Task: estimate the PET-OMat-S (machine-learned potential) result for Ba2CoGa (R3m, rhombohedral) (uniaxially strained by +0.5% along [11-20]).
Answer: lowest ω_opt(Γ) (< 0 if imaginary) 42.15 cm^-1

Task: estimate the PBEsol+D4 result for GaN (under +6.75% shear between [1-100] and [11-20]).
Answer: lowest ω_opt(Γ) (< 0 if imaginary) 131.8 cm^-1